First-principles data

At the VASP (PBEsol) level, CuAlO₂ containing 10^19.3 Mg atoms/cm³, grown at 1060 °C, anion richness 1 (0 = anion-poor, 1 = anion-rich) and copper share 0 shows an acceptor level of 0.541 eV, a log10 of the compensating charge per cm³ of 16.54 and a supersaturation of -0.907 eV.

At the HSE (33% exact exchange) with PBEsol spin-orbit and vibrational edge shifts level, CuI, doped with 10^15.1 cm⁻³ Li and 10^15 cm⁻³ Cd, grown at 100 °C with anion share 0.85 shows an acceptor level of 0.150 eV.

At the VASP (PBEsol with hybrid band edges) level, CuGaSe2, doped with 10^19 cm⁻³ Li, grown at 400 °C with anion share 1 and copper share 1 shows an acceptor level of 0.0408 eV, a log10 of the compensating charge per cm³ of 19.02 and a supersaturation of -0.359 eV.

At the HSE (33% exchange) with PBEsol spin-orbit shift level, P-doped ZnTe (10^19.2 cm⁻³) grown at 1000 °C with an anion share of 0.3 shows an acceptor level of 0.0447 eV.

At the VASP (PBEsol with hybrid band edges) level, ZnO, doped with 10^15.6 cm⁻³ Li, grown at 700 °C with anion share 1 and 10^0 bar of hydrogen, annealed at 700 °C (remark: hydrogen from H2 or its compound with the anion, whichever gives it the lower chemical potential) shows an acceptor level of 0.400 eV.

At the HSE06 with charged-cell correction level, Nb-doped MoS₂ (10^20 cm⁻³) grown at 1100 °C with an anion share of 0.9 shows an acceptor level of 0.167 eV.

According to VASP (PBEsol with hybrid band edges), a sample of GaN with 10^15 Mg and 10^19 In dopant atoms per cubic centimeter that was grown at 860 °C (anion share 1, hydrogen pressure 10^0 bar) before annealing at 850 °C (remark: hydrogen from H2 or its compound with the anion, whichever gives it the lower chemical potential) has an acceptor level of 0.529 eV.

At the DFT code (r²SCAN) level, magnesium-doped CuScO₂ with a dopant concentration of 10^19.6 cm⁻³, grown at 350 °C and a hydrogen partial pressure of 10^0 bar with anion and copper shares of 1 and 1 respectively (remark: hydrogen from H2 or its compound with the anion, whichever gives it the lower chemical potential) shows an acceptor level of 0.256 eV.

At the HSE (33% exact exchange) with PBEsol spin-orbit shift level, 875 °C-grown GaAs + 35% AlAs alloy (anion share 0.6, Be dopant at 10^19 atoms/cm³) shows an acceptor level of 0.0349 eV.

According to HSE (33% exact exchange) with PBEsol spin-orbit shift, Zn-doped GaSb (10^20.36 cm⁻³) grown at 700 °C with an anion share of 0.8 has an acceptor level of 0.0106 eV.

At the DFT code (r²SCAN) level, 900 °C-grown BAs + 35% BP alloy (anion share 0.35, Be dopant at 10^19.25 atoms/cm³) shows an acceptor level of 0.0556 eV, a log10 of the solubility per cm³ of 19.30 and a supersaturation of -0.0231 eV.

At the VASP (PBEsol with hybrid band edges) level, Cu2O, doped with 10^19.6 cm⁻³ Li, grown at 900 °C with anion share 0.65 and 10^0 bar of hydrogen (remark: hydrogen from H2 or its compound with the anion, whichever gives it the lower chemical potential) shows an acceptor level of 0.145 eV, a log10 of the compensating charge per cm³ of 19.18, a log10 of the solubility per cm³ of 21.02 and a supersaturation of -0.330 eV.

According to HSE (33% exact exchange) defect calculations, GaP, doped with 10^17.5 cm⁻³ C and 10^17.3 cm⁻³ S, grown at 1000 °C with anion share 0 has an acceptor level of 0.0393 eV.

According to HSE (33% exact exchange) with PBEsol spin-orbit shift, ZnTe grown in a hydrogen ambient (10^0 bar, 930 °C, anion share 0.5) with P at a doping level of 10^17.4 cm⁻³ and given a post-growth anneal at 400 °C has an acceptor level of 0.0447 eV.

According to VASP (PBEsol), AlN, doped with 10^16 cm⁻³ Mg, grown at 1100 °C with anion share 1 has an acceptor level of 0.253 eV.

At the VASP (PBEsol with hybrid band edges) level, cubic GaN doped with magnesium to a concentration of 10^16 cm⁻³ and annealed at 800 °C after growth at 1000 °C, anion share 1 and a hydrogen pressure of 10^−1 bar (remark: hydrogen from H2 or its compound with the anion, whichever gives it the lower chemical potential) shows an acceptor level of 0.127 eV.

At the HSE (33% exact exchange) with PBEsol spin-orbit shift level, a solid solution of 47 mol% GaAs in InAs, Zn-doped at a level of 10^19.3 cm⁻³, grown under hydrogen (10^−1 bar, 600 °C, anion share 0.85) and thermally annealed at 400 °C shows an acceptor level of 0.0198 eV.

According to VASP (PBEsol), Al-doped GeO₂ (10^16.3 cm⁻³) grown at 600 °C with an anion share of 1 has an acceptor level of 0.112 eV.

According to HSE06 with PBEsol spin-orbit shift and charged-cell correction, SiC (polytype 4H, dopant Al, dopant concentration 10^19.2/cm³, growth temp. 1600 °C, anion share 1) has an acceptor level of 0.213 eV.

According to HSE (33% exchange) with PBEsol spin-orbit shift, a solid solution of 10 mol% CdTe in ZnTe, P-doped at a level of 10^18.13 cm⁻³, grown under hydrogen (10^0 bar, 750 °C, anion share 0.6) and thermally annealed at 400 °C has an acceptor level of 0.0452 eV.

At the HSE (33% exact exchange) with charged-cell correction level, Zn-doped GaP (10^19.85 cm⁻³) grown at 1000 °C with an anion share of 0.72 shows an acceptor level of 0.0474 eV.

At the HSE06 with charged-cell correction level, Nb-doped WS₂ (10^20.6 cm⁻³) grown at 1100 °C with an anion share of 0.75 shows an acceptor level of 0.177 eV.

According to HSE (25% exact exchange in Si, 33% in Ge), Si grown at 1200 °C and doped with B to 10^19 cm⁻³ has an acceptor level of 0.0283 eV.

At the HSE (33% exact exchange) with charged-cell correction level, Mg-doped GaP (10^17.4 cm⁻³) grown at 850 °C with an anion share of 0.7 shows an acceptor level of 0.0392 eV.